Calculated properties

single copper adatom on the chlorine-terminated (111) surface of silicon (one chlorine atom per top-layer atom) by DFT-PBEsol (remark: the same calculation in r2SCAN+rVV10 missed its lab check on barriers) -> hopping diffusion barrier in the easiest direction 0.094 eV
amorphous 3:2:1 indium-gallium-zinc oxide, O atom (bonded to 2 In and 1 Ga; 3.07 Å from the defect) at an O vacancy holding one H (charge +1; as H on metal; the missing O was bonded to 2 In, 1 Ga and 1 Zn; nearest metals Ga at 1.9 Å, Zn at 2.5 Å, In at 2.7 Å, In at 3.1 Å and In at 3.6 Å) by DFT-r2SCAN (remark: not checked against measurements; a learned potential made the glass; without the cell's charged background, about 0.2 eV higher per unit of positive charge; with the core hole its sign may differ) -> initial-state O 1s binding-energy shift (relative to its element's mean in the defect-free film) 0.32 eV, initial-state O 1s binding-energy shift (relative to the same atom without the defect) 0.18 eV
AlH2I* dissociation to AlHI* + H* at the (110) surface of molybdenum by optB88-vdW//rev-vdW-DF2 (remark: the same calculation in rev-vdW-DF2 missed its lab check) -> energy of the transition state relative to the gas-phase reactant -3.53 eV
amorphous SiO2 film surface with an areal OH density of 4.1/nm², reaction [C2F3O2]* + HfCl4 → Cl* + [C2F3O2]HfCl3 at a full inhibitor layer of CF3COOH (bound by CF3COOH + OH* → C2O2F3* + H2O; 3.4 per nm²), less one molecule per cell,, lateral cell area 1.45 nm², under 10 Pa of gas by transition-state theory on optB88-vdW//r2SCAN+rVV10 (remark: not checked against measurements; one patch of a glass that a learned potential made; the slab has a lower form; with estimated vibrations) -> log10 of the net rate per site in s⁻¹, ignoring competing reactions (150 °C) -4.4, log10 of the net rate per site in s⁻¹, ignoring competing reactions (250 °C) -3.7, log10 of the net rate per site in s⁻¹, ignoring competing reactions (350 °C) -3.2